2H-WSe2, Hf on the W site by DD-RSH-CAM (remark: a lower state may be missing) -> highest thermodynamically stable charge state 0.00 e
single Cu-for-Co substitution 0.1 Å under the mixed Co–Si termination of CoSi(100) by rev-vdW-DF2 (remark: this method missed its lab check on pure metals) -> energy of segregation from the corresponding site 4.3 Å deep to this site (negative if favorable) -0.93 eV
substrate-free ZrO2 film with a thickness of 6 cation layers, cut parallel to the (010) plane of the polar Pca21 crystal, polar axis: c, surface substitution: O by NH, 1 per face, cell area: 27 Å² by PBEsol on r2SCAN+rVV10 geometries (remark: not checked against measurements) -> γ_surf (mean of both faces, relative to the crystal and free NH3 and H2O at 0 K) 2.50 J m⁻², E_rel w.r.t. bulk monoclinic P21/c, NH3(g) and H2O(g) at 0 K 748.3 meV per cation, energy of the parent bulk crystal relative to the bulk monoclinic (P21/c) phase 52.3 meV per cation, ΔE per O → NH substitution vs. the bare slab (NH3 in, H2O out, negative if favorable) 1.316 eV
MgF(OH)⁻(g) → Mg(OH)⁻(g) + F(g) by ωB97M-V//ωB97X-D3(BJ) (remark: not checked against measurements) -> 0 K dissociation energy 5.27 eV